Simulation summary

- amorphous Ga-Zn oxide (Ga:Zn = 1:2), O atom (bonded to 1 Ga and 3 Zn; 3.66 Å from the defect) at an O vacancy with one H 3.9 Å away (charge -1; as H on metal; the missing O was bonded to 4 Zn; the metals nearest to the vacant site are Zn at 1.6 Å, Zn at 1.8 Å, Zn at 1.9 Å, Zn at 2.1 Å and Zn at 2.9 Å): HSE06 on r2SCAN geometries (remark: such values missed their lab check; a learned potential made the glass; it may ionize in a larger cell; metals trap two of the electrons, and in HSE06 such forms are almost never as stable as charge +1) nuclear quadrupole coupling constant C_Q of ¹⁷O -3.96 MHz
- a-InGaZnO (In:Ga:Zn = 1:3:6), O atom (bonded to 1 Ga and 3 Zn at 1.83 to 2.22 Å), defect-free quenched configuration #8: r²SCAN (remark: such values missed their lab check; a learned potential made the glass) nuclear quadrupole coupling constant C_Q of ¹⁷O 3.32 MHz, EFG asymmetry parameter η 0.42
- amorphous Ga-Zn oxide (Ga:Zn = 2:1), O atom (bonded to 2 Ga and 1 Zn; 3.41 Å from the defect) at interstitial H (charge -1; as H on metal; nearest metals Zn at 1.7 Å, Zn at 1.7 Å, Ga at 2.5 Å, Ga at 3.1 Å and Ga at 3.3 Å): r²SCAN (remark: such values missed their lab check; a learned potential made the glass; usually not the lowest form at this charge; includes a lasting rearrangement of the glass) nuclear quadrupole coupling constant C_Q of ¹⁷O 5.46 MHz, EFG asymmetry parameter η 0.17
- amorphous In-Ga-Zn oxide (In:Ga:Zn = 2:1:3), O atom (bonded to 1 Ga and 3 Zn; 2.15 Å from the defect) at an O vacancy (charge +2; the missing O was bonded to 2 Ga and 1 Zn; nearest metals Ga at 1.4 Å, Zn at 2.2 Å, Ga at 2.5 Å, Zn at 2.7 Å and Zn at 2.8 Å): HSE06 on r2SCAN geometries (remark: such values missed their lab check; a learned potential made the glass; includes a lasting rearrangement of the glass) nuclear quadrupole coupling constant C_Q of ¹⁷O 3.15 MHz
- a-InGaZnO (In:Ga:Zn = 1:4:1), O atom (bonded to 2 In and 2 Ga; 3.73 Å from the defect) at interstitial H (charge -1; as H on metal; nearest metals Ga at 1.7 Å, Ga at 1.8 Å, Ga at 2.6 Å, Zn at 2.7 Å and In at 3.1 Å): r²SCAN (remark: such values missed their lab check; a learned potential made the glass; usually not the lowest form at this charge) nuclear quadrupole coupling constant C_Q of ¹⁷O -2.81 MHz, EFG asymmetry parameter η 0.76
- amorphous Ga-Zn oxide (Ga:Zn = 1:1), O atom (bonded to 2 Ga and 1 Zn; 3.15 Å from the defect) at an O vacancy (charge +2; the missing O was bonded to 2 Ga and 1 Zn; nearest metals Zn at 1.6 Å, Ga at 2.2 Å, Ga at 2.6 Å, Zn at 3.2 Å and Ga at 3.3 Å): LAK on r2SCAN geometries (remark: such values missed their lab check; a learned potential made the glass; includes a lasting rearrangement of the glass) nuclear quadrupole coupling constant C_Q of ¹⁷O 4.35 MHz
- amorphous In-Ga oxide (In:Ga = 1:2), O atom (bonded to 3 In and 1 Ga at 1.98 to 2.50 Å), defect-free, quenched sample 7: HSE06 on r2SCAN geometries (remark: such values missed their lab check; a learned potential made the glass) nuclear quadrupole coupling constant C_Q of ¹⁷O 4.14 MHz
- non-crystalline In2O3, O atom (bonded to 4 In at 2.12 to 2.23 Å) (the lower in coupling of 2 such), defect-free quenched configuration #7: r²SCAN (remark: such values missed their lab check; a learned potential made the glass) nuclear quadrupole coupling constant C_Q of ¹⁷O -1.83 MHz, EFG asymmetry parameter η 0.40